Computed values

rev-vdW-DF2 predicts that the band of the Si-H stretch of SiH bonded to Ge and two Si (one mode per cell) at the reacting site after the step H* + H* → H2(g) (at two bonded surface atoms (Si-H and Ge-H)) on Si(110) with a chemisorbed hydrogen overlayer (1.3 nm² cell) (remark: the product may have lower forms) has a mean internuclear distance r of the bonds taking part in the stretch of 1.511 Å.

r²SCAN+rVV10 gives the band of the Si-O stretch of OH bonded to Si (mixed with the motion of the slab's own bonds; the higher in wavenumber of 2 such; one mode per cell) at the reacting site after the step O-H* + HfCp(NMe2)3 → O-Hf(C5H5)(NMe2)2* + HNMe2 on Q³ α-cristobalite SiO2(101) surface (4.9 SiOH nm⁻²) (1.6 nm² cell) (remark: the product may have lower forms) a mean internuclear distance r of the bonds taking part in the stretch of 1.609 Å, a Cartesian harmonic force constant k coupling the two atoms along their bond of 27.8 eV/Å² and a contribution of the assigned motion to the band of 62 %.

r²SCAN+rVV10 gives the band of the antisymmetric Si-N stretch of N bonded to Hf and two Si (3 modes per cell) at the reacting site after the step HfCl4 → HfCl3* + Cl* on bare (0001) facet of β-phase Si3N4 (1.5 nm² cell) (remark: the product may have lower forms) a mean internuclear distance r of the bonds taking part in the stretch of 1.720 Å, a Cartesian harmonic force constant k coupling the two atoms along their bond of 17.4 eV/Å² and a contribution of the assigned motion to the band of 70 %.

rev-vdW-DF2 predicts that the band of the O-H stretch of OH bonded to three Zn (6 modes per cell) on hydroxylated wurtzite ZnO(0001) surface at a bridging OH coverage of 5.6 nm⁻² (1.1 nm² cell) (remark: the slab has an unscreened polarization field) has a mean internuclear distance r of the bonds taking part in the stretch of 0.972 Å.

rev-vdW-DF2 gives the band of the Ge-O stretch of OH bonded to Ge (2 modes per cell) at the reacting site before the step O-H* + HfCl4 → O-HfCl3* + HCl on 2×1-reconstructed (100) face of germanium with each row consisting of identically oriented OH–Ge–Ge–H dimers (1.3 nm² cell) a mean internuclear distance r of the bonds taking part in the stretch of 1.823 Å.

r²SCAN+rVV10 predicts that the band of the antisymmetric C-H stretch of CH3 bonded to Si (the higher in wavenumber of 2 such; 2 modes per cell) at the reacting site after the step SiMe3(NMe2) → SiMe3* + NMe2* on bare AlN(10-10) (0.9 nm² cell) (remark: the product may have lower forms) has a mean internuclear distance r of the bonds taking part in the stretch of 1.089 Å and a Cartesian harmonic force constant k coupling the two atoms along their bond of 31.0 eV/Å².

DFT (PBEsol) predicts that the band of the O-H stretch of weakly hydrogen-bonded OH bonded to Hf (the lower in wavenumber of 2 such; one mode per cell) at the reacting site after the step O-H* + HfI4 → O-HfI3* + HI on hydroxylated (-111)-oriented monoclinic HfO2 surface with 2.3 × 10¹⁴ terminal and 2.3 × 10¹⁴ bridging OH per cm² (1.3 nm² cell) (remark: the product may have lower forms) has a mean internuclear distance r of the bonds taking part in the stretch of 0.982 Å.

DFT (PBEsol) predicts that the band of the Si-H stretch of SiH bonded to two Cl and Si (one mode per cell) at the reacting site after the step SiH2Cl2(g) → SiHCl2* + H* (at the two atoms of one dimer (bare Si and bare Si)) on clean Si0.5Ge0.5(001)-2×1 (2.5 nm² cell) (remark: the product may have lower forms) has a mean internuclear distance r of the bonds taking part in the stretch of 1.496 Å.

DFT (PBEsol) predicts that the band of the antisymmetric C-H stretch of CH3 bonded to N (the lower in wavenumber of 2 such; 2 modes per cell) at the reacting site after the step O-H* + SiMe2(NMe2)2 → O-SiMe2(NMe2)* + HNMe2 on hydroxylated α-Al2O3(0001) surface with 15.3 bridging OH groups per nm² (1.4 nm² cell) (remark: the product may have lower forms) has a mean internuclear distance r of the bonds taking part in the stretch of 1.109 Å.

rev-vdW-DF2 gives the band of the Ga-N stretch of NH3 bonded to Ga (3 modes per cell) on NH2/NH3-terminated GaN(0001) (3:1 ratio, all surface Ga atoms capped) (1.0 nm² cell) (remark: the slab has an unscreened polarization field) a mean internuclear distance r of the bonds taking part in the stretch of 2.009 Å.

rev-vdW-DF2 predicts that the band of the O-H stretch of weakly hydrogen-bonded OH bonded to two Zr (one mode per cell) at the reacting site after the step O-H* + HfCl4 → O-HfCl3* + HCl on hydroxylated m-ZrO2(-111) surface at a bridging OH coverage of 4.5 nm⁻² (1.3 nm² cell) (remark: the product may have lower forms) has a mean internuclear distance r of the bonds taking part in the stretch of 0.979 Å.

DFT (PBEsol) predicts that the band of the B-Cl stretch of Cl bonded to B and Ru (mixed with the Ru-B stretch of B bonded to two Cl and three Ru; one mode per cell) at the reacting site after the step BCl3 → BCl2* + Cl* on Ru(0001) with no preadsorbed species (1.0 nm² cell) (remark: the product may have lower forms) has a mean internuclear distance r of the bonds taking part in the stretch of 1.876 Å.